Computed values

Calculations on wurtzite-structure AlN with 8.33% of its cation sites occupied by La ((0001) film, equibiaxial strain 0%, one SQS realization, cell contents Al44La4N48) with r²SCAN+rVV10 (remark: this method missed its lab check) yield a kt^2 of 6.3 %.
Calculations on wurtzite GaN with In on 25% of the cation sites (stress-free, one quasi-random Ga36In12N48 cell) with r²SCAN+rVV10 (remark: not checked against measurements) yield a kt^2 of 2.5 %.